When wurtzite-type Al0.67Sc0.33N substituted with zinc on 18.8% of the cation sites and compensating nitrogen vacancies on 6.25% of the nitrogen sites (stress-free, one quasi-random Al23Sc16Zn9N45 cell, single domain) is calculated with hybrid DFT (HSE06) (remark: not checked against measurements), the piezoelectric constant e33 is 2.33 C/m², the piezoelectric constant e31 is -0.50 C/m², the piezoelectric constant e15 is -0.16 C/m² and the piezoelectric constant e31,f of a clamped film is -2.14 C/m².

We ran DFT-PBEsol on polar o-ZrO2 with 6.25% of the cations replaced by Lu and 1.56% of the O sites left vacant as compensation ((001) film at 0% biaxial strain, one quasi-random Zr30Lu2O63 cell, single domain, axis 1 the long one and 3 along the polarization as counted from fluorite) (remark: not checked against measurements) and found that its piezoelectric constant e33 is -1.34 C/m², its piezoelectric constant e31 is -1.17 C/m², its piezoelectric constant e32 is -1.59 C/m², its piezoelectric constant e15 is -0.19 C/m² and its piezoelectric constant e24 is 0.75 C/m².

When wurtzite AlN with Ca on 33.3% of the cation sites and V on 16.7% of the cation sites (stress-free, one quasi-random Al24Ca16V8N48 cell, single domain) is calculated with r2SCAN+rVV10 (remark: not checked against measurements), the piezoelectric constant e33 is 0.77 C/m², the piezoelectric constant e31 is -0.73 C/m², the piezoelectric constant e15 is -0.41 C/m² and the piezoelectric constant e31,f of a clamped film is -1.09 C/m².

We ran DFT (r2SCAN) on wurtzite ZnO alloyed with Na and Ga at 4.17% and 4.17% of the cation sites, respectively (stress-free, one quasi-random Zn44Na2Ga2O48 cell, single domain) (remark: not checked against measurements) and found that its piezoelectric constant e33 is 1.24 C/m², its piezoelectric constant e31 is -0.61 C/m², its piezoelectric constant e15 is -0.48 C/m² and its piezoelectric constant e31,f of a clamped film is -1.25 C/m².

We ran DFT-PBEsol on cerium-doped Pca2_1 ZrO2 (12.5% of cation sites) with the dopants filling neighbouring cation planes perpendicular to the polar c axis successively (stress-free, Zr28Ce4O64 cell, single domain, axis 1 the long one and 3 along the polarization as counted from fluorite) (remark: not checked against measurements) and found that its piezoelectric constant e33 is -1.68 C/m², its piezoelectric constant e31 is -1.20 C/m², its piezoelectric constant e32 is -1.92 C/m², its piezoelectric constant e15 is -0.11 C/m² and its piezoelectric constant e24 is 0.75 C/m².

When HfO2:(Sc,Nb) in the polar Pca2₁ phase, on 6.25% and 6.25% of cation sites respectively (stress-free, one quasi-random Hf28Sc2Nb2O64 cell, single domain, axis 1 the long one and 3 along the polarization as counted from fluorite) is calculated with DFT (LDA) (remark: not checked against measurements), the piezoelectric constant e33 is -1.45 C/m², the piezoelectric constant e31 is -1.38 C/m², the piezoelectric constant e32 is -1.41 C/m², the piezoelectric constant e15 is -0.20 C/m² and the piezoelectric constant e24 is 0.73 C/m².

When GaN (wurtzite, P6_3mc) (stress-free, single domain) is calculated with DFT (LDA) (remark: not checked against measurements), the piezoelectric constant e33 is 0.81 C/m², the piezoelectric constant e31 is -0.47 C/m², the piezoelectric constant e15 is -0.32 C/m² and the piezoelectric constant e31,f of a clamped film is -0.66 C/m².

When wurtzite Al0.75Sc0.25N doped with 8.33% Y on the cation sites ((0001) film at +3% biaxial strain, one quasi-random Al32Sc12Y4N48 cell, single domain) is calculated with r2SCAN+rVV10 (remark: not checked against measurements), the piezoelectric constant e33 is 3.23 C/m², the piezoelectric constant e31 is -0.67 C/m², the piezoelectric constant e15 is -0.12 C/m² and the piezoelectric constant e31,f of a clamped film is -3.07 C/m².

We ran DFT (r2SCAN) on ZrO2:(Y,V) in the polar Pca2₁ phase, on 9.38% and 9.38% of cation sites respectively (stress-free, one quasi-random Zr26Y3V3O64 cell, single domain, axis 1 the long one and 3 along the polarization as counted from fluorite) (remark: not checked against measurements; the polar phase is strongly distorted; functionals disagree widely) and found that its piezoelectric constant e33 is -1.39 C/m².

We ran r2SCAN+rVV10 on wurtzite-type Al0.75Sc0.25N containing Zr at 6.25% of cation sites and charge-balancing cation vacancies at 2.08% of cation sites ((0001) film at +3% biaxial strain, one quasi-random Al32Sc12Zr3N48 cell, single domain) (remark: not checked against measurements; functionals disagree widely) and found that its piezoelectric constant e33 is 6.95 C/m².

We ran DFT (LDA) on Pca2_1 ZrO2:(Gd,Si) with 12.5% Gd and 6.25% Si on the cation sublattice and 3.12% charge-compensating V_O on the O sublattice (stress-free, one quasi-random Zr26Gd4Si2O62 cell, single domain, axis 1 the long one and 3 along the polarization as counted from fluorite) (remark: not checked against measurements; the polar phase is strongly distorted; functionals disagree widely) and found that its piezoelectric constant e33 is -0.68 C/m².

We ran DFT-PBEsol on wurtzite Al0.75Sc0.25N doped with 12.5% B on the cation sites (stress-free, one quasi-random Al30Sc12B6N48 cell, single domain) (remark: not checked against measurements) and found that its piezoelectric constant e33 is 2.99 C/m², its piezoelectric constant e31 is -0.65 C/m², its piezoelectric constant e15 is -0.22 C/m² and its piezoelectric constant e31,f of a clamped film is -2.47 C/m².